Relaxed structures from a DFT study of Be at the coincidence interface of Cu(111) with Ru(0001)

They can include metastable forms and reference structures, such as a clean host or a free molecule. Learned potentials proposed many of the starting structures, and made any amorphous part.

A periodic cell (BeCu107), relaxed in r2SCAN:
108
Lattice="10.727 0 0 0 10.727 0 0 0 10.727" pbc="T T T"
Cu 0.002 0 0
Cu 3.572 0 0
Be 7.151 0 0
Cu 1.787 1.788 0
Cu 5.388 1.764 0
Cu 8.914 1.763 0
Cu 3.581 3.57 0
Cu 7.151 3.579 0
Cu 10.721 3.569 0
Cu 1.787 5.363 0
Cu 5.363 5.363 0
Cu 8.939 5.363 0
Cu 7.151 7.148 0
Cu 3.581 7.157 0
Cu 10.72 7.157 0
Cu 1.788 8.939 0
Cu 5.388 8.963 0
Cu 8.914 8.963 0
Cu 1.788 -0.001 1.788
Cu 5.388 0 1.763
Cu 8.914 -0.001 1.763
Cu 3.581 1.784 1.785
Cu 7.151 1.764 1.764
Cu 10.721 1.785 1.785
Cu 1.787 3.574 1.786
Cu 5.366 3.57 1.785
Cu 8.936 3.57 1.785
Cu 3.577 5.364 1.786
Cu 7.151 5.364 1.788
Cu 10.725 5.363 1.786
Cu 1.788 7.153 1.786
Cu 5.366 7.157 1.785
Cu 8.935 7.157 1.785
Cu 3.581 8.942 1.785
Cu 10.721 8.942 1.785
Cu 7.151 8.963 1.763
Cu 3.581 0 3.57
Cu 7.151 -0.001 3.579
Cu 10.721 0 3.57
Cu 1.787 1.786 3.574
Cu 5.366 1.784 3.57
Cu 8.936 1.785 3.57
Cu 3.576 3.575 3.574
Cu 7.151 3.57 3.57
Cu 10.725 3.574 3.574
Cu 1.787 5.364 3.574
Cu 5.365 5.364 3.574
Cu 8.937 5.364 3.574
Cu 3.576 7.152 3.574
Cu 7.151 7.157 3.57
Cu 10.725 7.153 3.574
Cu 1.788 8.941 3.574
Cu 5.366 8.942 3.57
Cu 8.935 8.942 3.57
Cu 1.787 0 5.364
Cu 5.363 0 5.364
Cu 8.939 -0.001 5.364
Cu 3.577 1.786 5.363
Cu 7.151 1.787 5.364
Cu 10.725 1.786 5.364
Cu 1.787 3.574 5.364
Cu 5.365 3.574 5.364
Cu 8.937 3.574 5.364
Cu 3.576 5.363 5.363
Cu 7.151 5.363 5.364
Cu 10.725 5.363 5.364
Cu 1.787 7.152 5.364
Cu 5.364 7.153 5.364
Cu 8.937 7.153 5.364
Cu 3.577 8.941 5.364
Cu 7.151 8.939 5.364
Cu 10.725 8.94 5.364
Cu 7.151 0 7.149
Cu 3.581 0 7.157
Cu 10.72 0 7.157
Cu 1.787 1.786 7.153
Cu 5.366 1.785 7.157
Cu 8.936 1.784 7.157
Cu 3.576 3.574 7.153
Cu 7.151 3.569 7.158
Cu 10.725 3.574 7.153
Cu 1.787 5.363 7.153
Cu 5.364 5.363 7.153
Cu 8.937 5.363 7.153
Cu 3.576 7.152 7.153
Cu 7.151 7.157 7.157
Cu 10.725 7.152 7.153
Cu 1.787 8.941 7.153
Cu 5.366 8.942 7.157
Cu 8.936 8.942 7.157
Cu 1.787 0 8.939
Cu 3.581 1.785 8.943
Cu 10.72 1.784 8.942
Cu 1.787 3.574 8.941
Cu 5.366 3.57 8.943
Cu 8.935 3.57 8.942
Cu 3.577 5.363 8.941
Cu 7.151 5.363 8.939
Cu 10.724 5.363 8.941
Cu 1.787 7.153 8.941
Cu 5.366 7.156 8.943
Cu 8.935 7.157 8.942
Cu 3.581 8.942 8.942
Cu 10.721 8.942 8.942
Cu 5.388 0 8.964
Cu 8.913 0 8.964
Cu 7.151 1.764 8.964
Cu 7.15 8.963 8.963

A periodic cell (BeCu108), relaxed in r2SCAN:
109
Lattice="10.727 0 0 0 10.727 0 0 0 10.727" pbc="T T T"
Cu 7.158 0.009 0.002
Cu 5.374 1.792 0.005
Cu 8.942 1.791 0
Cu 3.594 3.583 0.01
Cu 7.157 3.573 0.003
Cu 5.372 5.359 0.008
Cu 8.947 5.353 0
Cu 5.375 8.948 0.004
Cu 3.596 10.726 0.009
Cu 1.751 7.167 1.498
Cu 5.43 7.154 1.747
Cu 1.799 0.034 1.766
Cu 5.373 0 1.784
Cu 8.947 0.006 1.782
Cu 3.599 1.788 1.782
Cu 7.158 1.791 1.782
Cu 10.726 1.786 1.776
Cu 1.799 3.536 1.759
Cu 5.37 3.582 1.786
Cu 8.948 3.574 1.782
Cu 0.021 5.366 1.793
Cu 3.551 5.41 1.832
Cu 7.172 5.353 1.779
Cu 8.929 7.153 1.773
Cu 0.012 8.945 1.787
Cu 3.564 8.906 1.819
Cu 7.172 8.954 1.777
Be 1.937 7.115 3.487
Cu 3.613 0.033 3.581
Cu 7.173 0.024 3.579
Cu 10.702 0.045 3.582
Cu 1.798 1.79 3.582
Cu 5.391 1.788 3.578
Cu 8.93 1.786 3.579
Cu 3.618 3.538 3.582
Cu 10.688 3.52 3.583
Cu 7.174 3.557 3.579
Cu 1.761 5.114 3.607
Cu 5.437 5.312 3.583
Cu 8.929 5.345 3.58
Cu 3.92 7.166 3.619
Cu 7.162 7.154 3.583
Cu 10.604 7.159 3.589
Cu 5.442 9.002 3.583
Cu 8.925 8.964 3.58
Cu 1.773 9.138 3.599
Cu 1.798 0.043 5.404
Cu 5.382 0.009 5.379
Cu 8.945 0.009 5.38
Cu 3.603 1.787 5.381
Cu 7.162 1.79 5.38
Cu 10.722 1.786 5.387
Cu 1.798 3.524 5.416
Cu 5.38 3.572 5.377
Cu 8.944 3.569 5.38
Cu 7.175 5.348 5.384
Cu 0.005 5.357 5.377
Cu 3.581 5.375 5.351
Cu 5.449 7.154 5.437
Cu 8.925 7.153 5.393
Cu 0.004 8.95 5.379
Cu 3.588 8.936 5.361
Cu 7.175 8.959 5.386
Cu 1.781 7.157 5.53
Cu 0.002 0.01 7.165
Cu 3.598 0.004 7.159
Cu 7.16 0.011 7.166
Cu 1.803 1.786 7.177
Cu 5.378 1.791 7.165
Cu 8.941 1.79 7.167
Cu 0.002 3.569 7.165
Cu 3.597 3.577 7.157
Cu 7.16 3.571 7.166
Cu 1.799 5.341 7.185
Cu 5.378 5.354 7.16
Cu 8.947 5.354 7.163
Cu 3.609 7.154 7.182
Cu 7.176 7.152 7.181
Cu 10.709 7.153 7.192
Cu 1.8 8.967 7.186
Cu 5.381 8.952 7.163
Cu 8.945 8.952 7.164
Cu 1.803 0.022 8.937
Cu 5.377 0.008 8.949
Cu 8.941 0.011 8.946
Cu 0.002 1.79 8.945
Cu 3.598 1.791 8.948
Cu 7.157 1.791 8.949
Cu 1.803 3.558 8.938
Cu 5.376 3.574 8.949
Cu 8.941 3.57 8.947
Cu 10.724 5.347 8.937
Cu 3.6 5.354 8.938
Cu 7.159 5.354 8.947
Cu 1.798 7.154 8.945
Cu 5.392 7.152 8.94
Cu 8.928 7.152 8.935
Cu 3.602 8.953 8.938
Cu 7.16 8.952 8.947
Cu 10.723 8.96 8.937
Cu 0.002 0.01 10.723
Cu 1.803 1.787 10.715
Cu 0.004 3.57 10.725
Cu 1.797 5.321 10.679
Cu 3.623 7.153 10.685
Cu 7.171 7.152 10.713
Cu 10.676 7.153 10.664
Cu 1.798 8.994 10.673
Cu 8.944 8.953 10.725

A periodic cell (BeCu90Ru48), relaxed in r2SCAN with the first 25 atoms held:
139
Lattice="8.8487 2.1895 0 -6.3205 6.5684 0 0 0 23.3596" pbc="T T T"
Ru 1.865 1.82 19.224
Ru -0.64 2.51 19.224
Ru 6.286 2.876 19.211
Ru 3.736 3.631 19.201
Ru 1.248 4.398 19.211
Ru -1.245 5.075 19.206
Ru 5.706 5.415 19.201
Ru -3.764 5.81 19.211
Ru 3.176 6.228 19.201
Ru -6.305 6.564 19.224
Ru 0.625 6.946 19.206
Ru -1.931 7.631 19.206
Cu 0.414 1.442 21.442
Cu 3.009 1.428 21.478
Cu 5.542 1.465 21.459
Cu 1.751 3.516 21.503
Cu -0.872 3.696 21.478
Cu 6.797 3.752 21.503
Cu 0.398 5.747 21.459
Cu -4.779 5.815 21.503
Cu -2.171 5.871 21.459
Cu 1.633 7.959 21.478
Cu 4.341 3.645 21.597
Cu -3.459 3.742 21.597
Cu 2.886 5.696 21.597
Cu 1.683 0.747 0.181
Cu -2.118 2.933 0.227
Cu 0.396 2.907 0.183
Cu 2.964 2.912 0.229
Cu 5.524 2.905 0.24
Cu 8.019 2.9 0.183
Cu -0.875 5.113 0.196
Cu 1.647 5.066 0.242
Cu -3.393 5.152 0.236
Cu -2.091 7.313 0.196
Cu 0.423 7.267 0.197
Cu 2.932 7.278 0.228
Cu 4.21 5.104 0.285
Cu -0.847 2.184 2.273
Cu 1.676 2.202 2.272
Cu 4.222 2.199 2.285
Cu 6.761 2.181 2.282
Cu -2.116 4.388 2.282
Cu 0.399 4.376 2.28
Cu 2.942 4.38 2.307
Cu 5.485 4.377 2.305
Cu -5.889 6.577 2.274
Cu -3.369 6.597 2.275
Cu -0.841 6.574 2.268
Cu 1.687 6.565 2.287
Cu 4.215 6.582 2.304
Cu 2.949 1.484 4.343
Cu 5.488 1.473 4.343
Cu -0.846 3.656 4.347
Cu -2.102 5.857 4.333
Cu 0.426 5.854 4.341
Cu 0.424 1.477 4.355
Cu -3.364 3.661 4.356
Cu 1.678 3.668 4.352
Cu 4.22 3.661 4.362
Cu 6.753 3.651 4.359
Cu -4.623 5.864 4.352
Cu 2.958 5.857 4.362
Cu 1.704 8.043 4.351
Cu 1.692 0.766 6.43
Cu -2.1 2.922 6.418
Cu 5.493 2.929 6.429
Cu 8.025 2.938 6.445
Cu 0.418 2.952 6.43
Cu 2.94 2.956 6.411
Cu -3.351 5.129 6.404
Cu -0.833 5.132 6.393
Cu 1.695 5.147 6.415
Cu 4.227 5.127 6.423
Cu -2.104 7.326 6.389
Cu 0.448 7.33 6.404
Cu 2.983 7.335 6.426
Cu 4.168 2.232 8.442
Cu -2.074 4.372 8.45
Cu -0.824 6.617 8.416
Cu -0.834 2.218 8.513
Cu 1.667 2.245 8.506
Cu 6.775 2.203 8.536
Cu 2.954 4.438 8.488
Cu 5.479 4.379 8.498
Cu 0.447 4.463 8.489
Cu -3.359 6.581 8.458
Cu 1.746 6.645 8.472
Cu 4.264 6.583 8.487
Cu -5.878 6.6 8.552
Cu -1.994 5.801 10.435
Cu 2.858 1.382 10.523
Cu 5.322 1.543 10.454
Cu -0.691 3.726 10.548
Cu 0.528 6.18 10.511
Cu 0.393 1.467 10.6
Cu -3.279 3.639 10.574
Cu 4.133 3.686 10.575
Cu 6.705 3.675 10.572
Cu 1.717 3.757 10.565
Cu -4.61 5.796 10.566
Cu 2.982 5.953 10.577
Be 1.648 8.251 10.653
Ru 2.103 7.237 12.749
Ru 1.473 0.365 12.814
Ru 3.4 2.186 12.824
Ru 0.824 2.875 12.81
Ru 7.818 3.237 12.806
Ru -1.721 3.619 12.827
Ru 5.293 3.996 12.828
Ru 2.74 4.69 12.825
Ru 0.182 5.385 12.829
Ru -2.346 6.204 12.841
Ru 4.607 6.554 12.83
Ru -0.382 7.989 12.83
Ru 1.896 1.802 14.937
Ru -0.64 2.524 14.939
Ru 6.318 2.891 14.933
Ru 1.265 4.351 14.939
Ru -1.276 5.079 14.917
Ru -3.802 5.811 14.939
Ru 0.638 6.899 14.915
Ru -1.895 7.645 14.913
Ru 2.527 8.722 14.933
Ru 3.789 3.632 14.954
Ru 5.675 5.445 14.955
Ru 3.159 6.174 14.961
Ru 3.365 2.164 17.098
Ru 0.835 2.901 17.095
Ru 7.788 3.255 17.095
Ru -1.689 3.625 17.096
Ru 5.258 3.981 17.115
Ru 2.728 4.728 17.116
Ru 0.2 5.457 17.075
Ru -2.315 6.182 17.077
Ru 4.638 6.547 17.117
Ru -4.846 6.912 17.098
Ru 2.099 7.278 17.094
Ru -0.428 7.997 17.075

A periodic cell (BeCu90Ru48), relaxed in r2SCAN with the first 25 atoms held:
139
Lattice="8.8487 2.1895 0 -6.3205 6.5684 0 0 0 23.3596" pbc="T T T"
Ru 1.865 1.82 19.224
Ru -0.64 2.51 19.224
Ru 6.286 2.876 19.211
Ru 3.736 3.631 19.201
Ru 1.248 4.398 19.211
Ru -1.245 5.075 19.206
Ru 5.706 5.415 19.201
Ru -3.764 5.81 19.211
Ru 3.176 6.228 19.201
Ru -6.305 6.564 19.224
Ru 0.625 6.946 19.206
Ru -1.931 7.631 19.206
Cu 0.414 1.442 21.442
Cu 3.009 1.428 21.478
Cu 5.542 1.465 21.459
Cu 1.751 3.516 21.503
Cu -0.872 3.696 21.478
Cu 6.797 3.752 21.503
Cu 0.398 5.747 21.459
Cu -4.779 5.815 21.503
Cu -2.171 5.871 21.459
Cu 1.633 7.959 21.478
Cu 4.341 3.645 21.597
Cu -3.459 3.742 21.597
Cu 2.886 5.696 21.597
Cu 1.688 0.735 0.182
Cu -2.113 2.921 0.227
Cu 0.4 2.895 0.182
Cu 2.969 2.9 0.228
Cu 5.529 2.893 0.239
Cu 8.024 2.888 0.182
Cu -3.388 5.141 0.239
Cu -0.87 5.1 0.195
Cu 1.651 5.053 0.24
Cu -2.087 7.301 0.196
Cu 0.427 7.254 0.196
Cu 2.938 7.266 0.227
Cu 4.214 5.092 0.286
Cu -0.837 2.159 2.271
Cu 1.686 2.179 2.272
Cu 4.23 2.178 2.285
Cu 6.77 2.157 2.277
Cu -2.107 4.365 2.283
Cu 0.409 4.351 2.276
Cu 2.95 4.358 2.306
Cu 5.494 4.355 2.305
Cu 1.697 6.541 2.284
Cu -5.878 6.553 2.273
Cu -3.359 6.575 2.28
Cu -0.834 6.55 2.267
Cu 4.225 6.56 2.306
Cu 5.5 1.439 4.337
Cu 2.964 1.454 4.349
Cu -0.831 3.62 4.342
Cu -2.089 5.823 4.338
Cu 0.439 5.818 4.334
Cu 1.719 8.007 4.346
Cu 0.442 1.439 4.353
Cu -3.349 3.628 4.361
Cu 1.692 3.633 4.352
Cu 4.231 3.634 4.362
Cu 6.768 3.615 4.353
Cu -4.606 5.831 4.356
Cu 2.972 5.824 4.362
Cu 1.721 0.719 6.439
Cu -2.078 2.871 6.414
Cu 0.441 2.897 6.424
Cu 2.96 2.919 6.419
Cu 5.498 2.894 6.413
Cu 8.05 2.887 6.433
Cu -3.331 5.084 6.419
Cu -0.814 5.08 6.386
Cu 1.713 5.102 6.409
Cu 4.243 5.098 6.435
Cu -2.085 7.283 6.394
Cu 0.46 7.283 6.389
Cu 3.006 7.291 6.427
Cu -2.041 4.301 8.447
Cu -0.802 6.546 8.406
Cu -0.804 2.137 8.51
Cu 1.709 2.185 8.514
Cu 4.189 2.176 8.455
Cu 6.758 2.174 8.467
Cu 5.489 4.344 8.493
Cu 0.473 4.374 8.465
Cu 2.98 4.402 8.5
Cu -3.324 6.513 8.487
Cu 1.757 6.594 8.452
Cu 4.285 6.567 8.538
Cu -5.815 6.542 8.553
Cu 5.364 1.423 10.442
Cu -1.972 5.697 10.448
Cu -0.666 3.625 10.543
Cu 0.541 5.944 10.453
Cu 1.653 8.137 10.546
Cu 2.887 1.225 10.558
Cu 0.455 1.425 10.601
Cu -3.286 3.617 10.578
Cu 4.166 3.605 10.573
Cu 1.771 3.678 10.564
Cu 6.694 3.656 10.562
Cu 3.039 5.966 10.597
Be -4.544 5.734 10.675
Ru 3.39 2.193 12.819
Ru 0.818 2.882 12.81
Ru 7.818 3.248 12.814
Ru -1.722 3.632 12.823
Ru 5.292 4.003 12.827
Ru 2.735 4.692 12.823
Ru 0.179 5.409 12.836
Ru -2.345 6.222 12.83
Ru 4.601 6.559 12.805
Ru -4.851 6.922 12.767
Ru 2.103 7.233 12.831
Ru -0.38 8.004 12.839
Ru 1.892 1.804 14.936
Ru -0.643 2.53 14.937
Ru 6.315 2.901 14.934
Ru 1.26 4.354 14.934
Ru -1.282 5.085 14.919
Ru -3.804 5.816 14.928
Ru 0.631 6.904 14.921
Ru -1.902 7.65 14.916
Ru 2.526 8.73 14.94
Ru 3.787 3.635 14.953
Ru 5.673 5.45 14.957
Ru 3.16 6.177 14.962
Ru 3.363 2.166 17.096
Ru 0.833 2.903 17.095
Ru 7.786 3.258 17.097
Ru -1.689 3.627 17.097
Ru 5.256 3.984 17.116
Ru 2.726 4.73 17.115
Ru 0.198 5.458 17.075
Ru -2.318 6.185 17.076
Ru 4.638 6.55 17.115
Ru -4.845 6.913 17.095
Ru 2.099 7.28 17.097
Ru -0.431 8.001 17.077

A periodic cell (BeCu90Ru48), relaxed in r2SCAN with the first 25 atoms held:
139
Lattice="8.8487 2.1895 0 -6.3205 6.5684 0 0 0 23.3596" pbc="T T T"
Ru 1.865 1.82 19.224
Ru -0.64 2.51 19.224
Ru 6.286 2.876 19.211
Ru 3.736 3.631 19.201
Ru 1.248 4.398 19.211
Ru -1.245 5.075 19.206
Ru 5.706 5.415 19.201
Ru -3.764 5.81 19.211
Ru 3.176 6.228 19.201
Ru -6.305 6.564 19.224
Ru 0.625 6.946 19.206
Ru -1.931 7.631 19.206
Cu 0.414 1.442 21.442
Cu 3.009 1.428 21.478
Cu 5.542 1.465 21.459
Cu 1.751 3.516 21.503
Cu -0.872 3.696 21.478
Cu 6.797 3.752 21.503
Cu 0.398 5.747 21.459
Cu -4.779 5.815 21.503
Cu -2.171 5.871 21.459
Cu 1.633 7.959 21.478
Cu 4.341 3.645 21.597
Cu -3.459 3.742 21.597
Cu 2.886 5.696 21.597
Cu 1.692 0.741 0.18
Cu -2.11 2.928 0.226
Cu 0.404 2.902 0.181
Cu 2.972 2.907 0.226
Cu 5.533 2.9 0.238
Cu 8.027 2.895 0.181
Cu -3.385 5.147 0.237
Cu -0.867 5.107 0.196
Cu 1.654 5.059 0.241
Cu -2.083 7.308 0.195
Cu 0.431 7.26 0.197
Cu 2.94 7.271 0.227
Cu 4.218 5.098 0.284
Cu -0.831 2.174 2.27
Cu 1.693 2.191 2.268
Cu 4.239 2.19 2.282
Cu 6.778 2.171 2.277
Cu -2.101 4.378 2.284
Cu 0.413 4.364 2.28
Cu 2.957 4.37 2.304
Cu 5.5 4.367 2.304
Cu -5.872 6.565 2.27
Cu -3.352 6.585 2.276
Cu -0.828 6.564 2.268
Cu 1.702 6.552 2.286
Cu 4.231 6.571 2.304
Cu 0.451 1.46 4.345
Cu 2.975 1.47 4.339
Cu 5.511 1.46 4.336
Cu -0.825 3.639 4.349
Cu 1.701 3.651 4.348
Cu -2.08 5.84 4.338
Cu 0.443 5.836 4.34
Cu 1.727 8.024 4.344
Cu -3.341 3.644 4.361
Cu 6.777 3.638 4.354
Cu 4.24 3.65 4.358
Cu -4.598 5.846 4.351
Cu 2.98 5.84 4.36
Cu 1.734 0.743 6.419
Cu -2.07 2.9 6.43
Cu 0.453 2.924 6.421
Cu 2.971 2.938 6.408
Cu 5.513 2.925 6.414
Cu 8.062 2.916 6.422
Cu -3.319 5.102 6.416
Cu -0.81 5.103 6.402
Cu 1.72 5.126 6.41
Cu 4.255 5.112 6.431
Cu -2.068 7.309 6.386
Cu 0.472 7.309 6.394
Cu 3.016 7.31 6.42
Cu 4.216 2.212 8.44
Cu -0.785 6.579 8.417
Cu -0.784 2.175 8.505
Cu 1.723 2.21 8.499
Cu 6.78 2.218 8.466
Cu -2.054 4.324 8.494
Cu 0.479 4.409 8.47
Cu 2.982 4.415 8.486
Cu 5.501 4.388 8.528
Cu -5.811 6.578 8.514
Cu -3.3 6.552 8.455
Cu 1.776 6.623 8.459
Cu 4.303 6.557 8.514
Cu 5.417 1.491 10.433
Cu 2.953 1.338 10.521
Cu -0.659 3.675 10.543
Cu -1.949 5.726 10.463
Cu 0.564 5.994 10.467
Cu 1.67 8.192 10.544
Cu 0.481 1.468 10.596
Cu 1.781 3.696 10.563
Cu 4.195 3.655 10.566
Cu 6.713 3.785 10.578
Cu -4.489 5.746 10.563
Cu 3.061 5.915 10.591
Be -3.276 3.606 10.696
Ru 3.391 2.191 12.825
Ru 0.819 2.881 12.81
Ru 7.816 3.238 12.811
Ru -1.723 3.625 12.799
Ru 5.292 3.994 12.823
Ru 2.733 4.687 12.828
Ru 0.177 5.401 12.835
Ru -2.354 6.217 12.84
Ru 4.608 6.55 12.79
Ru -4.854 6.927 12.809
Ru 2.103 7.23 12.823
Ru -0.387 7.993 12.841
Ru 1.891 1.803 14.935
Ru -0.646 2.528 14.935
Ru 6.316 2.895 14.934
Ru 1.259 4.351 14.937
Ru -1.283 5.08 14.919
Ru 5.673 5.447 14.945
Ru -3.802 5.81 14.942
Ru 0.632 6.9 14.921
Ru -1.901 7.646 14.918
Ru 2.526 8.726 14.94
Ru 3.786 3.633 14.956
Ru 3.16 6.172 14.961
Ru 3.363 2.166 17.097
Ru 0.833 2.901 17.095
Ru 7.787 3.256 17.095
Ru -1.69 3.625 17.094
Ru 5.258 3.984 17.114
Ru 2.727 4.729 17.115
Ru 0.198 5.457 17.075
Ru -2.317 6.183 17.076
Ru 4.638 6.546 17.114
Ru -4.846 6.913 17.099
Ru 2.098 7.279 17.099
Ru -0.43 7.998 17.078

A periodic cell (BeCu90Ru48), relaxed in r2SCAN with the first 25 atoms held:
139
Lattice="8.8487 2.1895 0 -6.3205 6.5684 0 0 0 23.3596" pbc="T T T"
Ru 1.865 1.82 19.224
Ru -0.64 2.51 19.224
Ru 6.286 2.876 19.211
Ru 3.736 3.631 19.201
Ru 1.248 4.398 19.211
Ru -1.245 5.075 19.206
Ru 5.706 5.415 19.201
Ru -3.764 5.81 19.211
Ru 3.176 6.228 19.201
Ru -6.305 6.564 19.224
Ru 0.625 6.946 19.206
Ru -1.931 7.631 19.206
Cu 0.414 1.442 21.442
Cu 3.009 1.428 21.478
Cu 5.542 1.465 21.459
Cu 1.751 3.516 21.503
Cu -0.872 3.696 21.478
Cu 6.797 3.752 21.503
Cu 0.398 5.747 21.459
Cu -4.779 5.815 21.503
Cu -2.171 5.871 21.459
Cu 1.633 7.959 21.478
Cu 4.341 3.645 21.597
Cu -3.459 3.742 21.597
Cu 2.886 5.696 21.597
Cu 1.686 0.737 0.182
Cu -2.116 2.923 0.227
Cu 0.398 2.897 0.182
Cu 2.966 2.902 0.227
Cu 5.526 2.895 0.238
Cu 8.021 2.891 0.182
Cu -3.39 5.143 0.238
Cu -0.873 5.102 0.196
Cu 1.648 5.056 0.24
Cu -2.089 7.303 0.195
Cu 0.425 7.256 0.196
Cu 2.935 7.268 0.227
Cu 4.211 5.094 0.286
Cu -0.842 2.164 2.273
Cu 1.681 2.183 2.273
Cu 4.225 2.181 2.283
Cu 6.765 2.162 2.276
Cu -2.112 4.368 2.284
Cu 0.403 4.355 2.278
Cu 2.944 4.362 2.305
Cu 5.488 4.358 2.305
Cu 1.691 6.546 2.284
Cu -5.883 6.558 2.273
Cu -3.364 6.578 2.277
Cu -0.838 6.554 2.266
Cu 4.22 6.563 2.305
Cu 5.493 1.446 4.333
Cu 2.956 1.458 4.345
Cu -0.839 3.625 4.348
Cu -2.096 5.829 4.334
Cu 0.431 5.823 4.335
Cu 1.71 8.015 4.345
Cu 0.433 1.447 4.354
Cu -3.357 3.632 4.359
Cu 1.683 3.639 4.355
Cu 4.22 3.636 4.359
Cu 6.759 3.623 4.355
Cu -4.614 5.837 4.353
Cu 2.963 5.83 4.359
Cu 1.711 0.732 6.434
Cu -2.087 2.879 6.422
Cu 0.427 2.906 6.437
Cu 2.944 2.922 6.419
Cu 5.487 2.899 6.411
Cu 8.037 2.9 6.436
Cu -3.338 5.091 6.411
Cu -0.825 5.089 6.39
Cu 1.701 5.111 6.413
Cu 4.232 5.097 6.423
Cu -2.092 7.292 6.388
Cu 0.451 7.291 6.388
Cu 2.994 7.302 6.42
Cu 4.172 2.187 8.45
Cu -0.813 6.559 8.407
Cu -0.808 2.139 8.543
Cu 1.672 2.193 8.536
Cu 6.744 2.175 8.47
Cu -2.056 4.307 8.457
Cu 5.48 4.344 8.49
Cu 0.454 4.398 8.477
Cu 2.962 4.399 8.491
Cu -3.323 6.534 8.469
Cu 4.271 6.55 8.489
Cu -5.837 6.586 8.538
Cu 1.754 6.612 8.456
Cu 5.34 1.44 10.446
Cu 2.841 1.331 10.545
Cu -1.962 5.7 10.454
Cu 0.528 5.998 10.463
Cu -3.284 3.591 10.578
Cu -0.655 3.583 10.557
Cu 4.155 3.614 10.573
Cu 1.746 3.678 10.56
Cu 6.701 3.656 10.559
Cu -4.577 5.766 10.557
Cu 2.998 5.905 10.58
Cu 1.695 8.205 10.553
Be 0.446 1.455 10.71
Ru 1.465 0.364 12.79
Ru 3.4 2.19 12.825
Ru 0.822 2.876 12.791
Ru 7.82 3.247 12.794
Ru -1.723 3.633 12.826
Ru 5.293 4 12.826
Ru 2.735 4.689 12.826
Ru 0.181 5.404 12.833
Ru -2.349 6.217 12.835
Ru 4.607 6.556 12.827
Ru 2.108 7.229 12.824
Ru -0.378 8.001 12.836
Ru 1.893 1.805 14.933
Ru -0.641 2.529 14.934
Ru 6.319 2.899 14.935
Ru 1.261 4.351 14.938
Ru -1.28 5.084 14.918
Ru -3.803 5.816 14.939
Ru 0.633 6.902 14.919
Ru -1.898 7.649 14.916
Ru 2.526 8.73 14.935
Ru 3.79 3.633 14.955
Ru 5.675 5.449 14.957
Ru 3.16 6.174 14.959
Ru 3.363 2.166 17.097
Ru 0.834 2.901 17.094
Ru 7.788 3.258 17.095
Ru -1.688 3.627 17.096
Ru 5.258 3.984 17.115
Ru 2.728 4.73 17.115
Ru 0.199 5.458 17.075
Ru -2.315 6.185 17.077
Ru 4.638 6.548 17.117
Ru -4.846 6.914 17.096
Ru 2.1 7.28 17.097
Ru -0.429 7.999 17.077
